crystal	symmetry	system	theory	substitutional energy [eV]
Ni12Si7Zr2	P-3	Ge(Si) defect (6-fold site), 1/14 substitution	HSE06	0.40